DFT results

HSE06+BSE run on Lu₂HfO₅ [C2/c, No. 15] (remark: doubtful) finished: lowest direct exciton binding energy = 0.570 eV, refractive index n at 589 nm with electron-hole interaction = 2.056
HSE06+BSE run on smithsonite (ZnCO3) [R-3c], at 4.5 GPa finished: lowest direct exciton binding energy = 1.603 eV, spectral position of the lowest-energy bright exciton = 6.076 eV, refractive index n at 589 nm with electron-hole interaction = 1.845 [experiment: ZnCO3 (R-3c) at ambient pressure: refractive index 1.7]